Calculated properties

the aqueous cleavage of the In-N bond of In(OH)2(H2O)-NHIn(OH)2(H2O) (a cluster model of InN) by OH⁻, 3 further explicit waters, etchant at 1 mol/L, hydrolysis
functional: ωB97M-V/SMD//B3LYP-D4
remark: this method missed its lab check; the metal has fewer neighbors than in many solids, so may react far more easily than its film; the metal may hold too few waters; ωB97M-V's barriers on metals are below measured ones; forms with a further bridge, which can be much lower, were left out
largest free energy barrier at 25 °C measured from the reactants or any preceding minimum: 56.7 kJ mol⁻¹
log₁₀(k_TST/s⁻¹) per bond (25 °C, [etchant] = 1 M): 2.9